crystal & space group & theory & result \\
\hline
Y5W2C7 & Cmmm & r2SCAN & ρλ along the worst axis 98.0 ×10⁻¹⁶ Ω m² \\
C$_{28}$H$_{32}$NiP$_2$S$_2$ & P$\bar{1}$ & r²SCAN+rVV10 & CBM effective mass 12.00 mₑ \\